Computed values

HSE06+D3(BJ) gives ordered VSe$_{1.75}$S$_{0.25}$ (P3m1, #156) a density of states within about 0.4 eV of the Fermi energy of 0.302 states/eV per atom, a spin polarisation near the Fermi level of 44.38 % and a largest single-site spin moment (m$_{max}$) of 1.516 μ_B.
DFT-r2SCAN gives V2Mn4GeSi (P4/mmm) (remark: doubtful) a density of states within about 0.4 eV of the Fermi energy of 0.468 states/eV per atom, a spin polarisation near the Fermi level of -93.45 % and a largest single-site spin moment (m$_{max}$) of 0.889 μ_B.
DFT-r2SCAN gives SrCoO$_2$Br (Cmcm, #63) a density of states within about 0.4 eV of the Fermi energy of 0.111 states/eV per atom, a spin polarisation near the Fermi level of -99.99 % and a largest single-site spin moment (m$_{max}$) of 1.706 μ_B.
rev-vdW-DF2 gives Pb substituting for Ir in LaIr2B2N (I4/mmm) (1 in 10) a density of states within about 0.4 eV of the Fermi energy of 0.304 states/eV per atom.
vdW-DF-cx predicts that Ca$_4$In$_2$O (I4$_1$/amd, #141) has a density of states within about 0.4 eV of the Fermi energy of 0.339 states/eV per atom.
DFT-r2SCAN predicts that a neutral palladium-site vacancy (VPd) (site 3 of 3) in PtPd$_5$ (C2/m, #12) (simulation box of 36 atoms) has a density of states within about 0.4 eV of the Fermi energy of 1.618 states/eV per atom.
PBEsol+D3(BJ) predicts that CsRbCd$_2$SbAs (Imm2, #44) has a density of states within about 0.4 eV of the Fermi energy of 0.118 states/eV per atom.
r2SCAN+rVV10 gives Ti$_3$AlN$_2$ MAX phase a density of states within about 0.4 eV of the Fermi energy of 0.440 states/eV per atom.
vdW-DF-C09 predicts that Sr$_2$Ga$_2$Al (C2/m, #12) has a density of states within about 0.4 eV of the Fermi energy of 0.515 states/eV per atom.
BEEF-vdW gives ZrMn$_6$AlSn$_5$ (P-6m2, #187) a density of states within about 0.4 eV of the Fermi energy of 0.750 states/eV per atom, a spin polarisation near the Fermi level of -17.52 % and a largest single-site spin moment (m$_{max}$) of 2.595 μ_B.
DFT (LDA) predicts that an antimony dopant on a nickel site (SbNi) in CrB-type nickel monoboride (site fraction 1/12) has a density of states within about 0.4 eV of the Fermi energy of 0.467 states/eV per atom.
AM05 gives Zr$_5$AlSn$_3$ (P6$_3$/mcm, #193) a density of states within about 0.4 eV of the Fermi energy of 0.670 states/eV per atom.
TM gives ordered Mg$_{0.6}$Zn$_{0.4}$ (C2/m, #12) a density of states within about 0.4 eV of the Fermi energy of 0.308 states/eV per atom.
DFT-r2SCAN predicts that Ba4SrCa2 (R-3m) has a density of states within about 0.4 eV of the Fermi energy of 1.338 states/eV per atom.
DFT-r2SCAN gives neutral antisite scandium on the silver sublattice (ScAg) in Sc$_2$Pd$_2$Ag (P4/mbm, #127) (simulation box of 30 atoms) a density of states within about 0.4 eV of the Fermi energy of 0.683 states/eV per atom.
DFT-r2SCAN predicts that a neutral cobalt-site vacancy (VCo) (site 1 of 2) in Fe$_3$Co$_4$ (R-3m, #166) (simulation box of 28 atoms) has a density of states within about 0.4 eV of the Fermi energy of 0.472 states/eV per atom, a spin polarisation near the Fermi level of -45.43 %, a total spin magnetic moment of the cell of 60.97 μ_B and a largest single-site spin moment (m$_{max}$) of 2.977 μ_B.
DFT-PBEsol predicts that Ta$_3$W (R-3m, #166) has a density of states within about 0.4 eV of the Fermi energy of 1.065 states/eV per atom.
LDA+SOC predicts that neutral antisite rhodium on the indium sublattice (RhIn) in Ti$_3$IrRhIn$_3$ (P-6, #174) (simulation box of 24 atoms) has a density of states within about 0.4 eV of the Fermi energy of 0.704 states/eV per atom.
DFT-HSE06 gives a cadmium dopant on a palladium site (CdPd) (site 4 of 5) in Mg$_3$Pd$_{12}$Ga (P4/mmm, #123) (site fraction 1/24) a density of states within about 0.4 eV of the Fermi energy of 0.529 states/eV per atom.
BLYP gives Hf$_3$NbCN$_2$ (Imm2, #44) a density of states within about 0.4 eV of the Fermi energy of 0.472 states/eV per atom.
DFT-PBEsol predicts that LaReIn$_5$ (P4/mmm, #123) has a density of states within about 0.4 eV of the Fermi energy of 0.606 states/eV per atom.
r2SCAN+D3(BJ)-ATM+SOC gives a neutral carbon-site vacancy (VC) in Hf$_2$TiInC (P4/mmm, #123) (simulation box of 30 atoms) a density of states within about 0.4 eV of the Fermi energy of 0.702 states/eV per atom.
DFT-PBEsol predicts that CaZnGa$_3$ (I-4m2, #119) has a density of states within about 0.4 eV of the Fermi energy of 0.222 states/eV per atom.
r2SCAN+rVV10 predicts that Y$_2$MnNi$_4$P$_3$ (P-4m2, #115) has a density of states within about 0.4 eV of the Fermi energy of 0.547 states/eV per atom, a spin polarisation near the Fermi level of 0.07 % and a largest single-site spin moment (m$_{max}$) of 3.577 μ_B.
DFT-PBEsol predicts that a carbon dopant on an oxygen site (CO) (site 1 of 4) in BaNb$_7$O$_9$ (P4/mmm, #123) (site fraction 1/18) has a density of states within about 0.4 eV of the Fermi energy of 0.309 states/eV per atom.
DFT-r2SCAN predicts that In substituting for Zn (next to 2 Cu and 10 Zn) in CuZn8 (I4/mmm) (1 in 24) has a density of states within about 0.4 eV of the Fermi energy of 0.304 states/eV per atom.
HISS gives a neutral N interstitial in HfTa3Nb2N6 (P3m1) (48-atom cell) a density of states within about 0.4 eV of the Fermi energy of 0.156 states/eV per atom.
DFT-PBEsol predicts that a neutral aluminum-site vacancy (VAl) in Zr$_2$AlC (R-3m, #166) (simulation box of 28 atoms) has a density of states within about 0.4 eV of the Fermi energy of 0.453 states/eV per atom.
DFT-PBEsol gives MnRh$_4$AuGa$_2$ (P4/mmm, #123) a density of states within about 0.4 eV of the Fermi energy of 0.702 states/eV per atom, a spin polarisation near the Fermi level of 35.61 % and a largest single-site spin moment (m$_{max}$) of 2.882 μ_B.
v2-sregTM gives P substituting for As in CuGeAsS (R3m) (25% P) a density of states within about 0.4 eV of the Fermi energy of 0.109 states/eV per atom.
r2SCAN+D3(BJ) predicts that Cu3SnO4 (I4mm) has a density of states within about 0.4 eV of the Fermi energy of 0.381 states/eV per atom, a spin polarisation near the Fermi level of -6.53 % and a largest single-site spin moment (m$_{max}$) of 0.603 μ_B.
DFT (LDA) gives Pd substituting for Pt in PtNi3GeSi3 (R3) (1 in 4) a density of states within about 0.4 eV of the Fermi energy of 0.403 states/eV per atom.